DFT results

ZrNb2Mo (P4/mmm) by HSE06 => lowest zone-center optical phonon frequency (negative if imaginary) 110.7 cm-1
LaFI2 (P63/mmc) by LDA => lowest zone-center optical phonon frequency (negative if imaginary) 17.17 cm-1
Mn2VO4 (C2/m), same cell size and shape as Zn2VO4 by PBEsol => lowest zone-center optical phonon frequency (negative if imaginary) 72.33 cm-1
LaOsSi3 (I4mm), (001)-plane biaxial strain: -1% by PBEsol => lowest zone-center optical phonon frequency (negative if imaginary) 124.0 cm-1
GaAl3As4 (P-43m), (001)-plane biaxial strain: +1.5% by r2SCAN => lowest zone-center optical phonon frequency (negative if imaginary) 86.18 cm-1, average lattice thermal conductivity at 300 K 45.48 W/(m·K), 300 K lattice thermal conductivity (LTC) transverse to the c axis 45.45 W/(m·K), c-axis lattice thermal conductivity at 300 K 45.53 W/(m·K), isotropic average of the lattice thermal conductivity tensor at 300 K in the absence of isotopic disorder 46.26 W/(m·K)
MgHgSe2 (I-42d), +1% uniaxial strain parallel to [001] by LDA => lowest zone-center optical phonon frequency (negative if imaginary) 17.33 cm-1
Ag5AuCu2 (I4/mmm) by MACE-MPA-0 (machine-learned potential) => lowest zone-center optical phonon frequency (negative if imaginary) 36.98 cm-1
ZrAuAl2 (P4/mmm) by EAM (force field) (remark: doubtful: it relaxed to a cell whose proportions differ from the given one's by over 8%) => lowest zone-center optical phonon frequency (negative if imaginary) 69.60 cm-1
Hg2Mg2Se3Te (P-4m2), (100)-plane biaxial strain: -0.8% by PBEsol => lowest zone-center optical phonon frequency (negative if imaginary) 15.64 cm-1
Hg8S3Se5 (R3m) by PET-OMat-S+D3(BJ) (machine-learned potential) => lowest zone-center optical phonon frequency (negative if imaginary) 13.24 cm-1
Cd2Si2AsP3 (C2) by r2SCAN => lowest zone-center optical phonon frequency (negative if imaginary) 63.68 cm-1
Nb2Pd (I4/mcm), same cell size and shape as Nb2Ni by PET-OMat-S (machine-learned potential) => lowest zone-center optical phonon frequency (negative if imaginary) 87.91 cm-1
Nb2WZn (P4/mmm) by r2SCAN => lowest zone-center optical phonon frequency (negative if imaginary) 145.8 cm-1
CdIn2PbO6 (R3) by SevenNet-l3i5 (machine-learned potential) => lowest zone-center optical phonon frequency (negative if imaginary) 89.83 cm-1
Ti3Ge (Pm-3n) by HSE06 => lowest zone-center optical phonon frequency (negative if imaginary) 117.8 cm-1
PbGe3O8 (P2/m) by PET-MAD-S 1.6 (machine-learned potential) => lowest zone-center optical phonon frequency (negative if imaginary) 107.5 cm-1, average lattice thermal conductivity at 300 K 14.51 W/(m·K), isotropic average of the lattice thermal conductivity tensor at 300 K in the absence of isotopic disorder 14.71 W/(m·K)
La4S2TeSeH4 (C2/m), +1.5% biaxial strain in the (010) plane, other dimensions held by PBEsol => lowest zone-center optical phonon frequency (negative if imaginary) 79.12 cm-1, average high-frequency dielectric constant 8.424, direction-averaged n(0) 2.902
Bi2Se2IBr (Pm) by rVV10 => lowest zone-center optical phonon frequency (negative if imaginary) 37.61 cm-1
SrN6 (Fddd) by AM05 => lowest zone-center optical phonon frequency (negative if imaginary) 54.58 cm-1
MAX-phase Ta2GaC, +2.4% uniaxial deformation along [1-100], cell otherwise fixed by HSE06 => lowest zone-center optical phonon frequency (negative if imaginary) 61.47 cm-1
HgZn2SeTe2 (Imm2) by PBEsol => lowest zone-center optical phonon frequency (negative if imaginary) 28.78 cm-1
RhPd (I41/amd) by HISS => lowest zone-center optical phonon frequency (negative if imaginary) 113.2 cm-1
BiSbSSe2 (P3m1) by optPBE-vdW => lowest zone-center optical phonon frequency (negative if imaginary) 41.50 cm-1
Zr2TiSSe5 (Cm), at 1 GPa by r2SCAN+D3(BJ) => lowest zone-center optical phonon frequency (negative if imaginary) 61.10 cm-1